DFT results

[r²SCAN] AsCuGa₂S₂ (I4̄m2, #119): orientationally averaged effective hole mass (harmonic average) = 0.253 mₑ
[GGA-PBEsol] KLi₂NaTe₂ (P4mm, #99): orientationally averaged effective hole mass (harmonic average) = 0.536 mₑ, modulus of rigidity (Hill average) = 12.06 GPa, polycrystalline Young's modulus (Hill) = 30.77 GPa, second-order elastic constant C11 = 46.46 GPa, second-order elastic constant C12 = 7.82 GPa
[GGA-PBEsol] ClCs₂KO (P4/mmm, #123): orientationally averaged effective hole mass (harmonic average) = 0.809 mₑ, modulus of rigidity (Hill average) = 9.95 GPa, polycrystalline Young's modulus (Hill) = 25.36 GPa, second-order elastic constant C11 = 39.66 GPa, second-order elastic constant C12 = 7.75 GPa
[vdW-DF2] Br₈Cd₂GeSn (P1̄, #2) (remark: doubtful): orientationally averaged effective hole mass (harmonic average) = 1.407 mₑ
[GGA-PBEsol] BiCsI₆Pb (P312, #149): orientationally averaged effective hole mass (harmonic average) = 4.752 mₑ, modulus of rigidity (Hill average) = 2.01 GPa, polycrystalline Young's modulus (Hill) = 5.47 GPa, second-order elastic constant C11 = 14.78 GPa, second-order elastic constant C12 = 10.34 GPa
[r²SCAN] Ag₂Cl₆GeSr (R3, #146) (remark: doubtful): orientationally averaged effective hole mass (harmonic average) = 1.944 mₑ
[PBEsol+D3] Al₂O₄Zn (Cmcm, #63): orientationally averaged effective hole mass (harmonic average) = 1.436 mₑ
[TASK] Cu₂S₂SiTe (Imm2, #44): orientationally averaged effective hole mass (harmonic average) = 0.428 mₑ
[SCAN] Ag₂Te₄W (I4̄2m, #121): orientationally averaged effective hole mass (harmonic average) = 0.470 mₑ
[r²SCAN+D3(BJ)] H₂ILi (P2₁/m, #11) (remark: doubtful): orientationally averaged effective hole mass (harmonic average) = 0.750 mₑ
[vdW-DF2] Ca2Zn3CdSe2Te4 (C2) (remark: doubtful): orientationally averaged effective hole mass (harmonic average) = 1.344 mₑ
[GGA-PBEsol] AgBS2 (I-42d): orientationally averaged effective hole mass (harmonic average) = 0.702 mₑ, modulus of rigidity (Hill average) = 24.68 GPa, polycrystalline Young's modulus (Hill) = 68.68 GPa, second-order elastic constant C11 = 154.2 GPa, second-order elastic constant C12 = 92.16 GPa, second-order elastic constant C13 = 88.20 GPa
[DFT-LDA] Ga₂In₂S₃Te (P3m1, #156) (remark: doubtful: the gap is so narrow that the bands may be inverted): orientationally averaged effective hole mass (harmonic average) = 0.265 mₑ
[rVV10] As₂SSe₂ (C2/m, #12): orientationally averaged effective hole mass (harmonic average) = 0.429 mₑ, modulus of rigidity (Hill average) = 20.06 GPa, polycrystalline Young's modulus (Hill) = 48.91 GPa, Poisson's ratio (Hill) = 0.219
[r²SCAN+D3(BJ)] CaO₆SZn₂ (R3̄, #148) (remark: doubtful): orientationally averaged effective hole mass (harmonic average) = 3.325 mₑ
[rVV10] GaInS₃ (P2₁/m, #11): orientationally averaged effective hole mass (harmonic average) = 0.848 mₑ, modulus of rigidity (Hill average) = 16.72 GPa, polycrystalline Young's modulus (Hill) = 41.97 GPa, Poisson's ratio (Hill) = 0.255
[DFT-LDA] InO₈P₂Y (I4̄m2, #119): orientationally averaged effective hole mass (harmonic average) = 2.586 mₑ, modulus of rigidity (Hill average) = 66.26 GPa, polycrystalline Young's modulus (Hill) = 175.2 GPa, highest Γ-point phonon frequency of the simulation cell = 1080 cm-1, Poisson's ratio (Hill) = 0.322, isotropic aggregate VP = 7.181 km s⁻¹
[SCAN+rVV10] AlO₄V (F4̄3m, #216) (remark: doubtful): orientationally averaged effective hole mass (harmonic average) = 1.796 mₑ
[SG4] Ba2CuAgCd2S5 (Cm): orientationally averaged effective hole mass (harmonic average) = 0.732 mₑ, mixing enthalpy with respect to C2/m Ba₂Cu₂Cd₂S₅ and C2/m Ba₂Ag₂Cd₂S₅ = 0.461 meV/atom
[GGA-PBEsol] Sr4MgSe5 (R-3m): orientationally averaged effective hole mass (harmonic average) = 0.435 mₑ, modulus of rigidity (Hill average) = 28.04 GPa, polycrystalline Young's modulus (Hill) = 70.49 GPa, second-order elastic constant C11 = 80.29 GPa, second-order elastic constant C12 = 30.69 GPa
[rMS-RPBEl] GeHfO₄ (Cmmm, #65): orientationally averaged effective hole mass (harmonic average) = 1.722 mₑ
[GGA-PBEsol] Ba₃O₄Pt (I4/mmm, #139) (remark: doubtful): orientationally averaged effective hole mass (harmonic average) = 2.695 mₑ
[DFT-LDA] GeKP (P3m1, #156): orientationally averaged effective hole mass (harmonic average) = 0.300 mₑ, modulus of rigidity (Hill average) = 25.82 GPa, polycrystalline Young's modulus (Hill) = 64.40 GPa, second-order elastic constant C11 = 94.12 GPa, second-order elastic constant C12 = 22.74 GPa
[N12] Ca₃Nb₂O₈ (C2/m, #12) (remark: doubtful): orientationally averaged effective hole mass (harmonic average) = 2.475 mₑ